Computed values

DFT (r2SCAN) run on Sc2Rh2TeS (space group No. 115) finished: atomic volume = 19.0 Å^3/atom